First-principles data

Compound  Case  Functional  Remark  ETS relative to the separated reactants [eV]  Activation barrier from the adsorbed state [eV]  Transition-state destabilization by the inhibitor (positive if raised), inhibited minus uninhibited surface at their respective best sites [eV]
hydroxylated monoclinic HfO2(-111), with 2.3 terminal OH and 2.3 bridging OH per nm²  reaction O-H* + MoCl5 → O-MoCl4* + HCl at a full inhibitor layer of (dimethylamino)trimethylsilane (bound by SiMe3(NMe2) + H* → SiC3H9* + C2H7N; 3.1 per nm²), less one molecule per cell,, 1.31 nm² cell  rev-vdW-DF2//r2SCAN+rVV10  not checked against measurements; from a constrained structure, not a true saddle; the reference layer relaxed to a lower form  -0.52  0.44  0.96